According to DFT (r2SCAN), CaPd2As2 (I4/mmm) has a spin polarization of the current (negative for minority spin) of 0.0 %, an ωp,min over all directions of 4.42 eV, a highest Drude plasma frequency along any direction of 5.93 eV, a bulk resistivity times mean free path, ρ0λ of 14.4 10⁻¹⁶ Ω m², a (ρλ)_min (best transport axis) of 10.6 10⁻¹⁶ Ω m² and a ρλ along the worst axis of 17.4 10⁻¹⁶ Ω m². According to DFT (r2SCAN), Ba₂Pd (#166) has a total magnetic moment per atom of 0.00 μB/atom. According to DFT (r2SCAN), Ti₂ZnB₂ (#141) has a mass per unit volume of 5.47 g/cc, a formation energy ΔEcp relative to the most competing phases of 28 meV atom⁻¹, a cohesive energy of 5.40 eV atom⁻¹ and a density of states at the Fermi level of 0.21 per eV per atom. According to DFT (r2SCAN), Y₂O₂S (#71) has a mass per unit volume of 4.15 g/cc, a formation energy ΔEcp relative to the most competing phases of 79 meV atom⁻¹ and a cohesive energy of 6.81 eV atom⁻¹. Experiment gives Y2O2S (hexagonal, P-3m1) a density of 4.9 g/cm³.